Simulation summary

Q: What does AM05 give for Rh2MnS4 [Fd-3m] (remark: doubtful: it includes the strain energy of another functional's geometry)?
A: The heat of formation is -0.47 eV/atom.

Q: What does r²SCAN give for GaFe4 [I4/m] (remark: doubtful: it includes the strain energy of another functional's geometry)?
A: The heat of formation is -0.03 eV/atom.

Q: What does r²SCAN give for CuInOTe [P4/nmm]?
A: The heat of formation is -0.70 eV/atom.

Task: estimate the PET-OMat-S (machine-learned potential) result for PtInGa [P4/nmm].
Answer: heat of formation -0.52 eV/atom

Q: What does PBEsol give for Pt2Te [P63/mmc]?
A: The heat of formation is -0.16 eV/atom.

Task: estimate the r²SCAN result for Pb2MgSbBi [Cmc21].
Answer: heat of formation -0.13 eV/atom

Q: What does MS1 give for NiCo3Zr2Si4 [C222] (remark: doubtful: it includes the strain energy of another functional's geometry)?
A: The heat of formation is -0.74 eV/atom.

Q: What does HSE06 give for NbSrSe3 [Pm-3m]?
A: The heat of formation is -1.17 eV/atom.